Compound; Space group; System; Theory; Energy given off on taking up O2 [eV per molecule]; Mass that the first step takes up as O2 [%]
Fe3Te; Pmmn; species: O2; r2SCAN; 5.74; 14.5